DFT results

* HfTi3Si4 (P2_1/m, monoclinic): DFT-PBE volume 15.5 Å³ per atom